Calculations on a (101) slab of strontium manganese antimonide SrMnSb₂ [No. 129] (12.2 Å thin film) with LDA (remark: not the ground state) yield a calculated energy gap of 0.00 eV.